First-principles data

GaLu on amorphous ZrO2 / r2SCAN meta-GGA (remark: a learned potential made the glass; this method failed a lab check: effective work function on HfO₂) / Φm,eff 3.579 eV
TaIr3 on 6H-SiC(000-1) / r2SCAN with HSE06 band edges (remark: this method failed its lab check) / n-type Schottky barrier 0.48 eV / p-type Schottky barrier 2.43 eV
Au5Sn on diamond(110) / r2SCAN meta-GGA / interfacial energy γ 4.22 J/m²
PtSeTe/MoxW1−xSe2 (x = 0.5) vdW heterojunction / r2SCAN+rVV10 with HSE06 band edges / ΔEc (top layer relative to the bottom layer) -0.089 eV
TiSi2 (111) [Fddd] deposited on cubic PbTiO3 (100) / r2SCAN+rVV10 (remark: this method failed a lab check: work of separation) / separation work 1.12 J/m²
Bi_Si substitutional impurity at the NiSi2(001)∥Si(001) interface, areal density 1.69 × 10¹⁴ cm⁻² / HSE06 hybrid DFT (remark: an idealized interface; the same calculation in r2SCAN failed its lab check) / E(impurity at interface) − E(impurity in bulk Si) -0.18 eV / segregation energy E_seg from the NiSi2 interior -1.45 eV / partitioning energy (bulk NiSi2 minus bulk Si) 1.27 eV
Co(0001) on SnO2(101) (rutile structure) / r2SCAN+rVV10 (remark: this method failed a lab check: a work of adhesion's change between two substrates) / ideal work of separation (W_sep) 2.38 J/m² / Wad (capped at 2γ_metal) 2.38 J/m² / Young–Dupré contact angle 94 °
rhombohedral NiTiO3 (0001) deposited on cubic InAs (111)A / r2SCAN+rVV10 / separation work 1.14 J/m² / shortest film–substrate distance 2.26 angstrom / interfacial dipole shift -0.65 eV
Si (111)/Ta3Au interface / r2SCAN meta-GGA / interfacial energy γ 0.55 J/m²
interface between Y0.9Si0.1O1.55 and GaN / dielectric-dependent PBE0 (remark: a learned potential made the glass) / calculated energy gap of the insulator 6.024 eV
TiSi2 (001) (C54 type) covered by CoAl (110) / r2SCAN+rVV10 / ideal work of separation (W_sep) 3.77 J/m² / Wad (capped at 2γ_metal) 3.77 J/m² / Young–Dupré contact angle 66 ° / equilibrium interfacial distance d0 1.94 angstrom
rhombohedral Fe2O3 (01-12) covered by C49 ZrSi2 (010) / r2SCAN+rVV10 with HSE06 band edges (remark: this method failed a lab check: a barrier's change between two metals on one substrate) / n-type Schottky barrier 1.15 eV / p-type Schottky barrier 2.29 eV